First-principles data

adsorbate-free Ta (110) facet, surface Ta atom (bonded to 10 Ta, and to 2 C and Hf of the adsorbate; 0.1 Å above the adsorbate-free surface's top heavy atom) beside intact adsorbed HfCp(NMe2)3, coverage 0.81 per nm² by PBEsol ΔSCF on r2SCAN+rVV10 geometries (remark: its lab check passed, but had no case like this; partly dissociated, with a bond stretched by over 18%) => Ta 4f7/2 core-level binding energy relative to EF (calibrated against one experimental peak) 21.98 eV, ΔBE(Ta 4f7/2) vs. the substrate peak 0.41 eV